r2SCAN+rVV10 predicts that the (001) facet of bismuth scandium telluride BiScTe (P4/nmm, tetragonal) has a surface energy of 0.5 J m⁻². DFT-HSE06 gives the zinc beryllium telluride Zn2BeTe3 (Cmc21, orthorhombic) a mean atomic volume of 27 Å³/atom.